crystal  system  theory  remark  result
interstitial H near the interface of Si4O5N2 on Si(001)  0.5 Å into the amorphous Si4O5N2 from interface 1, bonded to 1 Si at charge +1, bonded to 1 Si at charge -1, Fermi level at the VBM of Si, against H2 molecules  r2SCAN  one site in one model; includes a wider rearrangement of the stack; not converged with the cell's size; not checked against measurements  E^f (q = -1) 0.62 eV
MoNCl4 on Mo/N-terminated β-Mo2N(001)  -  rev-vdW-DF2  this method missed its lab check; some starts fell apart, so it may be short-lived  E_f (vs. Mo(s), HCl(g), NH3(g), H2(g)) -5.92 eV
CH3NHCH2/Ru(10-11)  -  optB88-vdW//rev-vdW-DF2  the same calculation in rev-vdW-DF2 missed its lab check  formation energy (gas-phase references: CH4, NH3, H2) 0.63 eV
Cl_O in amorphous Ga-Zn oxide (Ga:Zn = 5:1)  O site originally coordinated by three Ga at 1.84, 1.92 and 1.96 Å, Fermi level at the CBM, relative to ½Cl2 and ½O2  r2SCAN  a learned potential made the glass; not checked against measurements; one site in one model  defect formation energy E^f[X^q] for q = +1 2.71 eV; defect formation energy E^f[X^q] for q = -1 3.92 eV
Al(C2H5) adsorbed on the Al/Co-terminated CoAl(110) surface  -  RPBE//rev-vdW-DF2  the same calculation in rev-vdW-DF2 missed its lab check  E_form (ref. Al(s), CH4(g), H2(g)) 0.31 eV
adsorbed SiHBr2 on Si-terminated Mo3Si(110)  -  RPBE//rev-vdW-DF2  the same calculation in rev-vdW-DF2 missed its lab check  formation energy (gas-phase references: HBr, SiH4, H2) -1.91 eV
atomic H coadsorbed with 11.6 preadsorbed F atoms per nm² on Ir(111)  surface cell area 1.03 nm²  r2SCAN+rVV10//rev-vdW-DF2  the same calculation in rev-vdW-DF2 missed its lab check on clean surfaces  E_f [reference species: H2(g)] -0.55 eV; coverage-induced change in adsorption energy from the clean surface (positive if weaker) 0.07 eV
CH3CH2C(O)CCHCCHCH/Mo(110)  -  optB88-vdW//rev-vdW-DF2  the same calculation in rev-vdW-DF2 missed its lab check  formation energy (gas-phase references: CH4, H2O, H2) 4.89 eV
CH3CO adsorbed on Ni(111)  -  RPBE//rev-vdW-DF2  the same calculation in rev-vdW-DF2 missed its lab check  formation energy (gas-phase references: CH4, H2O, H2) 2.73 eV
N_O in amorphous In-Zn oxide (In:Zn = 1:3)  O site originally coordinated by three Zn (1.95, 1.98, 2.01 Å) and one In (2.22 Å), E_F at the CBM, referenced to ½N2 and ½O2  DD-PBE0  a learned potential made the glass; not checked against measurements, and a related check on crystals missed; a single hole may be bound too weakly; one site in one model  defect formation energy E^f[X^q] for q = 0 4.79 eV
nitrogen-on-oxygen substitutional defect in amorphous indium-gallium-zinc oxide (In:Ga:Zn molar ratio of 4:1:1)  O site, original bond lengths Ga–O 1.98 Å, Zn–O 2.05 Å, In–O 2.11 and 2.21 Å, E_F at the CBM, referenced to ½N2 and ½O2  HISS  a learned potential made the glass; not checked against measurements, and a related check on crystals missed; one site in one model; may include the glass's own relaxation  defect formation energy E^f[X^q] for q = -1 3.82 eV
chlorine-on-oxygen substitutional defect in amorphous indium-gallium-zinc oxide (In:Ga:Zn molar ratio of 5:1:3)  mean over sites, E_F = E_CBM, vs. ½Cl2 and ½O2  HISS  a learned potential made the glass; not checked against measurements; some sites trap no further electrons  defect formation energy E^f[X^q] for q = +1 1.85 eV
CH2 adsorbed on CsCl-type RuSi(110) with Ru/Si termination  -  optB88-vdW//rev-vdW-DF2  the same calculation in rev-vdW-DF2 missed its lab check  formation energy w.r.t. CH4(g) + H2(g) 1.32 eV
interstitial hydrogen near the interface between amorphous Al2O3 and the underlying amorphous InGa3Zn2O8  3.0 Å inside a-InGa3Zn2O8 from interface 2, coordinated by 1 O (q = +1) or by 1 Ga and 1 In (q = -1), E_F = E_V of a-InGa3Zn2O8, H2 molecule reference  r2SCAN  one site in one model; not checked against measurements  E^f (q = 0) 3.24 eV
Cu(P(CH3)3)Cp adsorbed on Al-terminated θ-CuAl2(001)  -  RPBE//rev-vdW-DF2  the same calculation in rev-vdW-DF2 missed its lab check  formation energy (against Cu(P(CH3)3)Cp(g)) -0.47 eV; E_f (vs. Cu(s), CH4(g), PH3(g), H2(g)) 8.13 eV
F at an interstitial site in amorphous InGaZnO4 formed by cooling at 270 K/ps  site of a twofold-coordinated fluoride anion at charge -1, F–Ga and F–In distances of 2.06 and 2.21 Å respectively, Fermi energy at the conduction band edge, with respect to ½F2  HSE06 (relaxed in HSE06)  a learned potential made the glass; not checked against measurements; one site in one model; includes a lasting rearrangement of the glass  defect formation energy E^f[X^q] for q = -1 -3.03 eV
interstitial O in amorphous In-Zn oxide (In:Zn = 2:1)  at a site where it rests at charge 0 as a peroxide ion, with O bonded to In at 2.26 Å, In at 2.31 Å, In at 2.34 Å, and O bonded to In at 2.22 Å, In at 2.33 Å, Zn at 2.47 Å, Fermi level at the conduction band minimum, against ½O2  HISS  a learned potential made the glass; not checked against measurements, and a related check on crystals missed; one site in one model  defect formation energy E^f[X^q] for q = 0 0.41 eV; defect formation energy E^f[X^q] for q = -2 -1.72 eV
Hf(NH2)(HI)I2 adsorbed on Hf/N-terminated HfN(100)  -  RPBE//rev-vdW-DF2  the same calculation in rev-vdW-DF2 missed its lab check; the program warned about an electronic state  E_f (vs. Hf(s), HI(g), NH3(g), H2(g)) -4.93 eV
adsorbed AlH(CH3)2Br on Al-terminated Al3Ta(110)  -  optB88-vdW//rev-vdW-DF2  the same calculation in rev-vdW-DF2 missed its lab check  E_f (vs. Al(s), HBr(g), CH4(g), H2(g)) -1.72 eV
CH2CH/Cu(111)  -  r2SCAN+rVV10//rev-vdW-DF2  the same calculation in rev-vdW-DF2 missed its lab check  formation energy w.r.t. CH4(g) + H2(g) 2.80 eV
atomic O on CH2CHCH2-precovered Rh(111) (2.0 CH2CHCH2/nm²)  surface cell area 1.01 nm²  rev-vdW-DF2  this method missed its lab check on clean surfaces  formation energy w.r.t. H2O(g) + H2(g) 0.17 eV; coverage-induced change in adsorption energy from the clean surface (positive if weaker) -0.05 eV
CH3CCHCCH2 adsorbed on the Al/Ni-terminated NiAl(110) surface  -  RPBE//rev-vdW-DF2  the same calculation in rev-vdW-DF2 missed its lab check  formation energy w.r.t. CH4(g) + H2(g) 7.14 eV
amorphous Ga2O3 containing an F_i defect  site occupied as fluoride at defect charge -1, Ga cations 2.03, 2.06 and 2.29 Å from F, electron chemical potential at the CBM, ½F2 reference state  r2SCAN  a learned potential made the glass; not checked against measurements; one site in one model  defect formation energy E^f[X^q] for q = -1 -3.77 eV
near-interface oxygen vacancy in a-HfO2/a-InGa3Zn2O8  at a depth of 2.6 Å in amorphous InGa3Zn2O8 from interface 2, with 1 Ga, 1 In and 1 Zn nearest neighbors, E_F = E_VBM of a-InGa3Zn2O8, relative to molecular O2  r2SCAN  one site in one model; not converged with the cell's size; a lower structure may be missing; not checked against measurements  E^f (q = +2) 0.22 eV